Simulation summary

Task: estimate the transition-state theory on rev-vdW-DF2//r2SCAN+rVV10 result for the reaction HfCp(NMe2)3 → C11H22HfN3* + H* (by C-H scission; HfCp(NMe2)3 = (cyclopentadienyl)tris(dimethylamido)hafnium) at a full inhibitor layer of trichloro(propyl)silane (bound by Si(nPr)Cl3 → SiC3H7Cl2* + Cl*; 2.0 per nm²) on pristine Cu(111) (lateral cell area 1.48 nm², under 10 Pa of gas) (remark: not checked against measurements; a product has no bond to the surface, and might desorb; assumes that the H is carried off; the inhibitors move aside, over an unknown barrier; with estimated vibrations).
Answer: log10 of the net rate per site in s⁻¹ at 150 °C, ignoring competing reactions -3.0, log10 of the net rate per site in s⁻¹ at 250 °C, ignoring competing reactions -2.9 and log10 of the net rate per site in s⁻¹ at 350 °C, ignoring competing reactions -2.8

Q: What does DD-PBE0 on HSE06 geometries give for Y_Ti in anatase titanium(IV) oxide (charge +1, spin 1, about D2d symmetry, nucleus: Ti with 6 O at 1.83 to 2.14 Å, 2.14 Å from the atom with the most spin, mean of 4 alike) (remark: a lower, rearranged state exists)?
A: The ⁴⁷Ti isotropic hyperfine coupling constant is 1.25 MHz, the ⁴⁷Ti anisotropic hyperfine coupling b (A∥ = a + 2b) is -0.08 MHz, the e²qQ/h of ⁴⁷Ti is 28.4 MHz and the N↑ − N↓ in the atom's Voronoi cell is -0.020 electrons.

Q: What does transition-state theory with Eckart tunneling on ωB97M-V//ωB97X-D3(BJ) give for the gas-phase reaction HCl + Si(NH2)3 → H + SiCl(NH2)3 (second reactant: a molecular model of a K centre, which is a threefold Si with an unpaired electron; surface modeled: silicon nitride) (remark: not checked against measurements)?
A: The decadic logarithm of the fraction of reactive collisions in the infinite-pressure limit at 100 °C is -8.7, the decadic logarithm of the fraction of reactive collisions in the infinite-pressure limit at 200 °C is -7.6, the decadic logarithm of the fraction of reactive collisions in the infinite-pressure limit at 300 °C is -6.9 and the decadic logarithm of the fraction of reactive collisions in the infinite-pressure limit at 400 °C is -6.4.

Q: What does a mean-field microkinetic model on r2SCAN+rVV10//rev-vdW-DF2 (worse than guessing on published processes) give for thermal atomic layer deposition of molybdenum on Mo(110) with MoCp(CO)2(NO) as the precursor and H2 as the co-reactant (doses: 10 Pa for 2 s then 100 Pa for 10 s, with 5 s purges) (remark: this model missed its lab check; the model has no sink for the precursor's carbon, so any that stays limits growth; no growth of Mo, with solid C favoured; that may be false, as this functional puts deposition too far uphill)?
A: The net growth per cycle (GPC) of Mo at 100 °C is 0.00 atoms/nm², the net growth per cycle (GPC) of Mo at 200 °C is 0.00 atoms/nm² and the net growth per cycle (GPC) of Mo at 300 °C is 0.00 atoms/nm².

Q: What does DFT (r2SCAN) give for an N dangling bond (backed by two Si) near the interface of Si3N4 on the polar faces of Al0.25Ga0.75N (2.7 Å into the amorphous Si3N4 from interface 1, the metal face, (0001), of Al0.25Ga0.75N against Si3N4, total charge 0, reaction: N-H → bare N + H on a nearby anion) (remark: one path at one site in one model; not checked against measurements)?
A: The Ea,fwd is 0.98 eV, the reverse barrier is 0.23 eV and the ΔE_rxn is 0.75 eV.

Task: estimate the RPBE on rescaled r2SCAN geometries result for a self-supporting film (orientation (111), thickness 0.71 nm) of cubic scandium trialuminide (Al3Sc) (Pm-3m, No. 221) (3 atomic layers thick, top surface covered by an ordered oxygen overlayer at 3.5 atoms nm⁻²) (remark: not checked against measurements).
Answer: oxygen adsorption energy ΔE_ads per adatom (referenced to ½ O2, negative if favorable, without zero-point correction) -4.26 eV

Q: What does r2SCAN + harmonic transition-state theory give for a Si dangling bond with three O back bonds near the interface of SiO2 on 4H-SiC{0001} polar faces (4.6 Å into the amorphous SiO2 from interface 1, the Si face, (0001), of 4H-SiC against SiO2, total charge 0, reaction: Si-H + NH3 → Si-NH2 + H2) (remark: one path at one site in one model; an end point may not be fully relaxed; only H's modes are counted; no tunnelling; not checked against measurements)?
A: The reverse-rate isotope ratio, H over D, at T = 125 °C is 1.6 and the reverse-rate isotope ratio, H over D, at T = 400 °C is 1.8.

Task: estimate the DFT (r2SCAN) result for a (111) slab of cubic common salt (NaCl) (Fm-3m, No. 225) (asymmetric Na/Cl-terminated (1×1) slab, 16.2 Å thick, cut across a 1.62 Å interlayer gap and relaxed, top Na atom of the Na face) (remark: may depend on the slab's thickness).
Answer: outward relaxation relative to the bulk-terminated position 0.10 Å, in-plane shift Δr∥ from the bulk lattice site 0.00 Å, Bader charge 0.67 e, minimum Na-Cl distance 2.708 Å and local magnetic moment 0.00 μ_B

Q: What does r2SCAN+rVV10 give for the etch step (*Si)2(*SiF)SiF + HF(g) → (*Si)2SiF2 + *SiHF (HF breaking the Si-Si dimer bond; doped with As; As in place of a subsurface Si, two bonds from the site) on silicon (100) surface in the 2×1 reconstruction with one fluorine atom at each end of every dimer (simulation cell of 1.18 nm²) (remark: a state is metallic, and so sensitive to the k-mesh; its k-points omit Γ, so the gap may be too wide)?
A: The theoretical pre-reaction bandgap of the thin slab with surface states is 0.00 eV and the theoretical transition-state bandgap of the thin slab with surface states is 0.00 eV.

Task: estimate the rev-vdW-DF2 result for SiOCH(CH2N(CH3)2)(CH3) on NiSi(111) with mixed Ni–Si termination (remark: this method missed its lab check).
Answer: formation energy w.r.t. CH4(g), NH3(g), H2O(g), SiH4(g) and H2(g) 1.89 eV

Task: estimate the optB88-vdW//PBE0-D3(BJ) result for the gas-phase reaction CH2F2 → CHF2 + H (remark: not checked against measurements).
Answer: 298 K enthalpy of reaction 411.5 kJ/mol

Task: estimate the rev-vdW-DF2 result for the bond scission of adsorbed SiClOH that gives OH* and SiCl* on the Si-terminated (110) surface of Mo5Si3.
Answer: O-Si bond length in the transition state (breaking bond) 3.18 Å, magnitude of the imaginary frequency at the transition state in the rigid-slab approximation 73 cm⁻¹, q_Bader(ads) at the TS -0.87 e and ΔE_ZPE‡ for the forward reaction -0.03 eV

Task: estimate the rev-vdW-DF2//r2SCAN+rVV10 result for the reaction O-H* + O-SiH3* → (O)2SiH2* + H2 (later ligand exchange; following O-H* + SiH3(NiPr2) → O-SiH3* + HNiPr2; the grafted Si is bonded to one O of the surface) on hydroxylated α-Al2O3 substrate, (0001) face, bridging OH site density 15.3 nm⁻² (A = 1.37 nm² per surface cell) (remark: r2SCAN+rVV10 missed its lab check on barriers).
Answer: ΔE‡ 1.34 eV and reverse barrier from the adsorbed products 1.71 eV

Task: estimate the PBE0-D3(BJ)//ωB97X-D3(BJ) result for the gas-phase reaction WF6 + HOSiH2OSiH2OH → W(OSiH2OSiH2OH)F5 + HF (second reactant: a molecular model of a pair of neighbouring silanols; surface modeled: silica) (remark: not checked against measurements; a proton relay through the neighboring OH wasn't searched, and can be far lower).
Answer: activation enthalpy at 298 K relative to the separated reactants on the singlet surface 48.6 kJ/mol

Task: estimate the DFT-LDA result for polar orthorhombic (Pca21) Hf0.5Zr0.5O2 with Mg on 3.12% of the cation sites and compensating vacancies on 1.56% of the O sites (ε_biax = -2%, (001) film, one Zr16Hf15MgO63 SQS, monodomain, axes: 1 long, 3 along P (P = 0 in fluorite)) (remark: not checked against measurements; functionals disagree widely).
Answer: effective piezoelectric coefficient d33,f of a clamped film along the film normal -1.90 pm/V

Q: What does DFT (r2SCAN) give for an excess oxygen atom in a-WSi2 (in one cell, at the most stable site, with nearby atoms Si 1.68, Si 1.71, W 2.28 Å away, without zero-point energy) (remark: not checked against measurements; the glass itself settled at a site, which makes this unsure; a learned potential made the glass)?
A: The ΔE_sol per atom from triplet O2(g) at the lowest-energy site is -2.78 eV.

Task: estimate the DFT (r2SCAN) result for Re solute atom at an Ru lattice site, coherent TB on (10-12), in hexagonal elemental ruthenium (Ru) (P63/mmc, No. 194).
Answer: Q_Bader of Re on the tighter site of the fault plane 0.36 e, Re nearest-neighbor distance, tighter site in the fault plane 2.527 Å, Bader charge on Re in the bulk-like region far from the fault 0.35 e, shortest bond length of Re in the bulk-like region away from the fault 2.635 Å and relaxation volume at a bulk-like site far from the fault plane 1.1 Å^3

Task: estimate the r2SCAN+rVV10 result for the reaction Si-Si + HF → Si-F + H-Si of one molecule with one Si-Si bond in amorphous hydrogenated silicon carbide (a-SiC:H) containing 42 at.% hydrogen (Si40C44H60 model) (at one 2.4 Å bond picked as typical, with the attacked Si bonded to 1 H, 1 C and 2 Si, and the leaving Si to 3 C and 1 Si at angles of 89°, 111° and 119° to the bond, at the transition state) (remark: the glass is a bond-switching model; other bonds change too; the highest of 2 saddles).
Answer: partial-Hessian imaginary frequency (remaining host atoms fixed) 916 cm⁻¹, distance of the leaving Si from the Si under attack 2.73 Å, Si–F_mol distance at the attacked Si 2.96 Å, distance between the F of the molecule and the transferred H 1.50 Å and distance d(Si–H) between the leaving and transferred atoms 2.05 Å

Q: What does CCSD(T)//ωB97X-D3(BJ) give for the gas-phase dissociative ionization e⁻ + IrClBr → IrCl⁺ + Br + 2 e⁻ (remark: not checked against measurements; includes a large, rough spin-orbit shift)?
A: The thermochemical reaction threshold ΔE(0 K) is 12.48 eV.

Task: estimate the DFT (r2SCAN) result for hexagonal aluminium nitride (AlN) (P63mc, No. 186) (wurtzite, [0001] tension at a fixed hydrostatic pressure of 4 GPa, other stress components relaxed, stress and strain relative to the hydrostatic state).
Answer: d(Al–N) of the most stretched bond at tensile strain ε = 0% 1.887 Å, d(Al–N) of the most stretched bond at tensile strain ε = 1% 1.895 Å, d(Al–N) of the most stretched bond at tensile strain ε = 2.5% 1.909 Å, d(Al–N) of the most stretched bond at tensile strain ε = 5% 1.937 Å, d(Al–N) of the most stretched bond at tensile strain ε = 7.5% 1.972 Å and d(Al–N) of the most stretched bond at tensile strain ε = 10% 2.014 Å

Task: estimate the DFT (r2SCAN) result for Mo_Zr in m-zirconium oxide (μ_tot(q = 0) = 2 μB, μ_tot(q = -1) = 3 μB).
Answer: ΔQ in the one-dimensional configuration coordinate diagram (0/-1) 2.90 amu^½ Å and maximum ionic displacement between the 0 and -1 charge states 0.31 Å

Task: estimate the ωB97M-V//ωB97X-D3(BJ) result for the gas-phase dissociation Hacac⁺ → CH3C(O)CHC(CH2)OH + H⁺ (parent molecule: acetylacetone (enol)) (remark: not checked against measurements).
Answer: dissociation energy at 0 K 8.67 eV

Q: What does transition-state theory on r2SCAN+rVV10 give for the reaction O-HfCl3* + H2O → O-HfCl2(OH)* + HCl (co-reactant's ligand exchange; following O-H* + HfCl4 → O-HfCl3* + HCl; the grafted Hf is bonded to one O and two OH of the surface) on hydroxylated hexagonal La2O3(0001), with 10.0 OH per nm² (1.20 nm² cell) (remark: this method missed its lab check on barriers; a higher saddle may lie on the way; a lower path may exist; the barrier may be largely the molecule's release from another site)?
A: The log10 of the reaction rate per free site in s⁻¹ from the gas at 1 Torr and 200 °C is -6.4, the log10 of the reaction rate per free site in s⁻¹ from the gas at 1 Torr and 300 °C is -5.0, the log10 of the reaction rate per free site in s⁻¹ from the gas at 1 Torr and 400 °C is -4.0, the log10 of the surface reaction rate constant in s⁻¹, starting from the adsorbed state, at 100 °C is -9.7, the log10 of the surface reaction rate constant in s⁻¹, starting from the adsorbed state, at 200 °C is -5.1 and the log10 of the surface reaction rate constant in s⁻¹, starting from the adsorbed state, at 300 °C is -2.1.

Task: estimate the a collision-limit estimate on r2SCAN-D4//PBE0-D3(BJ) result for the gas-phase reaction W(CO)5(SMe2) → W(CO)4(SMe2) + CO (remark: not checked against measurements).
Answer: upper bound on log10(k∞/s⁻¹) at 200 °C -2.6, upper bound on log10(k∞/s⁻¹) at 300 °C 1.0 and upper bound on log10(k∞/s⁻¹) at 400 °C 3.6

Q: What does RPBE give for S on Cu's site in theta-CuAl2 (I4/mcm) (remark: not checked against measurements)?
A: The relaxation volume ΔV_rel is 9.3 Å^3, the rate of change of formation energy with (001) in-plane biaxial tensile strain is -30 meV/%, the rate of change of the formation energy with uniaxial-stress tensile strain along [100], lowest value over orientations is -27 meV/% and the dE_f/dε for uniaxial stress ∥ [100] (ε > 0 in tension, max. over orientations) is 7 meV/%.

Task: estimate the rev-vdW-DF2 result for AlH(Me-amd) on Al/Co-terminated CoAl(110) (Me-amd: N,N'-dimethylacetamidinate) (remark: this method missed its lab check).
Answer: formation energy relative to Al(s), CH4(g), NH3(g) and H2(g) 1.02 eV

Task: estimate the RPBE//rev-vdW-DF2 result for the reaction Rh(PF3)2* → Rh(PF3)* + PF3* on Rh(211) (remark: this method puts whole depositions too far uphill).
Answer: energy of reaction with all species adsorbed separately -0.36 eV

Task: estimate the r2SCAN+rVV10 result for regular bond between two silicon atoms near the Si(001)/Si4O5N2 interface (0.1 Å into the amorphous Si4O5N2 from interface 2, total charge 0, reaction: Si-Si + H2 → Si-H + H-Si) (remark: one path at one site in one model; more than one step, with one saddle converged; not checked against measurements).
Answer: Ea,fwd 2.07 eV and reverse barrier 0.94 eV

Task: estimate the hybrid DFT (HSE06) result for an Al atom (bonded to 4 As at 2.46 Å; 6.4 Å into the AlAs from the interface) in a stack of AlAs/GaAs(001) with the AlAs coherently strained to the substrate (remark: one small model of the interface).
Answer: ground-state IAO charge of Al 0.33 e

Task: estimate the ωB97X-D3(BJ) result for gaseous SiH2(OSiH3) (name: dihydrido(siloxo)silicon).
Answer: energy of zero-point vibrations 1.240 eV, smallest harmonic wavenumber 42 cm⁻¹ and largest harmonic wavenumber 2273 cm⁻¹

Q: What does r2SCAN+rVV10//rev-vdW-DF2 give for VZn3 (Pm-3m) (remark: not checked against measurements)?
A: The ΔfH at T = 298 K within the harmonic approximation is -0.096 eV atom⁻¹.

Q: What does DFT (r2SCAN) give for an O atom (bonded to 1 In, 2 Ga and 1 Zn; to 1 In and 2 Ga without the defect; 3.43 Å from the defect) at interstitial H (charge +1; as a hydroxyl; nearest metals Zn at 2.5 Å, Zn at 2.7 Å, Ga at 2.8 Å, In at 2.8 Å and In at 2.9 Å) in In-Ga-Zn oxide (amorphous, 2:2:1 metal atomic ratio) (remark: not checked against measurements; a learned potential made the glass; without the cell's charged background, about 0.2 eV higher per unit of positive charge; with the core hole its sign may differ)?
A: The O 1s XPS binding energy shift (initial-state approximation) referenced to the mean of all O sites in the defect-free film is 0.23 eV and the initial-state chemical shift of the O 1s XPS binding energy from the same atom's defect-free value is 0.15 eV.